Simulation summary

cubic AlLaO3 was studied in DFT-PBEsol (remark: doubtful), where its reciprocal of the direction-averaged inverse hole effective mass equals 0.891 m0.
Within DFT-PBEsol, orthorhombic Cs2SnGeI4Br2 (space group No. 47) (1 + 1 superlattice) is found to have a reciprocal of the direction-averaged inverse hole effective mass of 0.321 m0.
orthorhombic TiSnSe4 (titanium tin selenide) (space group No. 17) (2 + 2 superlattice) was studied in DFT-PBE, where its reciprocal of the direction-averaged inverse hole effective mass equals 1.117 m0.
Within DFT-PBEsol, HgZnS2 (space group P3m1) is found to have a reciprocal of the direction-averaged inverse hole effective mass of 0.186 m0.
Within DFT-PBEsol, rhombohedral KLiTaNbO6 (space group No. 146) (1 + 1 superlattice) (remark: doubtful) is found to have a reciprocal of the direction-averaged inverse hole effective mass of 1.889 m0.
Within PBE+D3(BJ), hexagonal WSeS (space group No. 187) (2 + 2 superlattice) is found to have a reciprocal of the direction-averaged inverse hole effective mass of 0.712 m0 and a highest zone-center phonon frequency of the computed cell of 423.9 cm^-1.
Within DFT-PBE, RbSnBr3 (space group Pm-3m) is found to have a reciprocal of the direction-averaged inverse hole effective mass of 0.057 m0.
Within DFT-r2SCAN, cubic BaSrHfSnO6 (space group No. 216) (1 + 1 superlattice) (remark: doubtful) is found to have a reciprocal of the direction-averaged inverse hole effective mass of 1.199 m0.
trigonal HfZrSn2S4Se4 (space group No. 156) (2 + 2 superlattice) was studied in rev-vdW-DF2, where its reciprocal of the direction-averaged inverse hole effective mass equals 0.615 m0.
M'-type YTaO4 was studied in SCAN, where its reciprocal of the direction-averaged inverse hole effective mass equals 1.855 m0.
orthorhombic RbLaHfZrO6 (space group No. 38) (2 + 2 superlattice) was studied in DFT-PBE, where its reciprocal of the direction-averaged inverse hole effective mass equals 1.473 m0.
tetragonal PbTiO3 (space group No. 99) was studied in DFT-PBE, where its reciprocal of the direction-averaged inverse hole effective mass equals 0.604 m0.